Simulation summary

## the gas-phase ion-pair formation e⁻ + FeCl(CO)4 → Fe(CO)4⁺ + Cl⁻ + e⁻
B2GP-PLYP-D3(BJ)//ωB97X-D3(BJ) results
remark: not checked against measurements; a ground state's spin is unsure
minimum energy thermochemically required for the reaction at 0 K: 7.19 eV

## the gas-phase ion-pair formation e⁻ + BrF3 → BrF2⁺ + F⁻ + e⁻
r2SCAN-D4//ωB97X-D3(BJ) results
remark: not checked against measurements
minimum energy thermochemically required for the reaction at 0 K: 9.81 eV

## dissociative electron attachment to gas-phase CF<sub>3</sub>NO yielding CF<sub>3</sub>N⁻ + O, parent molecule: trifluoronitrosomethane
CCSD(T)//ωB97X-D3(BJ) results
remark: not checked against measurements
minimum energy thermochemically required for the reaction at 0 K: 2.69 eV

## formation of C3H5⁻ (allyl anion) and neutral Cu by DEA to gaseous Cu(allyl)
ωB97M-V//ωB97X-D3(BJ) results
remark: not checked against measurements
minimum energy thermochemically required for the reaction at 0 K: 1.31 eV

## gas-phase dissociative electron attachment e⁻ + CH2=CMeCOOMe → CH3C(CH2)C(O)OCH2⁻ + H, parent molecule: methyl methacrylate
r2SCAN-D4//ωB97X-D3(BJ) results
remark: not checked against measurements
minimum energy thermochemically required for the reaction at 0 K: 3.33 eV

## gas-phase dissociative electron attachment e⁻ + CF3C≡CH → CF3 + C2H⁻, parent molecule: 3,3,3-trifluoropropyne
CCSD(T)//ωB97X-D3(BJ) results
remark: not checked against measurements
minimum energy thermochemically required for the reaction at 0 K: 2.37 eV

## the gas-phase dissociative ionization e⁻ + CH2=CMeCOOMe → CH3C(CH2)CO + OCH3⁺ (rearranged) + 2 e⁻, parent molecule: methyl methacrylate
CCSD(T)//ωB97X-D3(BJ) results
minimum energy thermochemically required for the reaction at 0 K: 11.37 eV

## gas-phase dissociative electron attachment e⁻ + GaMe2(NMe2) → GaMe2 + NMe2⁻
r2SCAN-D4//ωB97X-D3(BJ) results
remark: not checked against measurements
minimum energy thermochemically required for the reaction at 0 K: 2.78 eV